Compound & Case & Theory & Remark & Axial ⁹¹Zr hyperfine coupling b (A∥ = a + 2b) [MHz] \\
\hline
m-zirconia & Ge_Zr–Ge_Zr pair, charge -1, spin 1/2, about C1 symmetry, nucleus: Zr with 7 O at 2.05 to 2.27 Å, 3.64 Å from the atom with the most spin & DD-PBE0 on HSE06 geometries & this charge is never the stable one; the isotropic part lacks core polarization & -1.23 \\